crystal	symmetry	system	theory	surface energy per unit area [J m-2]
Zn3HgAg2Tl2As4Se12 (101)	P1, #1	-	DFT-r2SCAN	0.3
Al3InAs4 (100)	P-43m, #215	-	r2SCAN+rVV10	1.2
ZnTe2 (302)	Pa-3, #205	-	r2SCAN+rVV10	0.4
MgSn3Ge4Te8	R3m	(01-15) surface	r2SCAN+rVV10	0.4
Sc12C5S7 (13-3)	C2/m, #12	-	DFT-r2SCAN	0.9
CoSc6N4	I4/mmm	(110) surface	DFT-r2SCAN	1.4
Dy2LuPbB	P4/mmm	(001) surface	DFT-r2SCAN	1.3
Be3Ni4Mn (103)	P4/mmm, #123	-	DFT-r2SCAN	2.5
InCo2P (001)	Pmmn, #59	NM calculation	DFT-PBEsol	1.3
pyrochlore Ta2Hg2O7 (211)	-	-	DFT-r2SCAN	1.1
GaSc3O6 (21-31)	R-3, #148	-	DFT-r2SCAN	1.4
CoSbTe (010)	Pca21, #29	NM calculation	DFT-r2SCAN	0.6
MoSc3O6 (21-31)	R-3, #148	-	r2SCAN+U	1.4
Ca5YPbCBiO (120)	Pmmm, #47	-	DFT-r2SCAN	0.9
NbSi2P4 (0001)	R3m, #160	-	r2SCAN+D4	0.1
Ga3Co2Li (11-20)	P-3m1, #164	-	DFT-r2SCAN	1.1